Task: estimate the rev-vdW-DF2 result for the reaction SiH2N(C(CH3)(NCH(CH3)2))(CH(CH3)2)* → SiHN(C(CH3)(NCH(CH3)2))(CH(CH3)2)* + H* on Ni/Si-terminated NiSi(010) (axes b < a < c).
Answer: breaking Si-H bond distance at the TS 2.17 Å, ν_imag of the transition state (magnitude, slab frozen) 511 1/cm, q_Bader(ads) at the TS -1.02 e and zero-point energy correction to the forward activation energy -0.07 eV

Task: estimate the rev-vdW-DF2 result for the reaction SiH3N(CH3)2* → SiH2N(CH3)2* + H* on Si-terminated CoSi2(111) precovered with 16.1 Si per nm² (1.12 nm² cell).
Answer: breaking Si-H bond distance at the TS 1.79 Å, ν_imag of the transition state (magnitude, slab frozen) 398 1/cm, q_Bader(ads) at the TS -0.48 e and zero-point energy correction to the forward activation energy -0.11 eV